tetragonal SiW in P4/nmm, no. 129 by PET-OMat-S (machine-learned potential) (remark: without LO-TO splitting) -> highest optical phonon frequency at Γ 382 cm-1
CsZn2GaSe4 in I222 by r²SCAN -> ΔH_f -0.81 eV/atom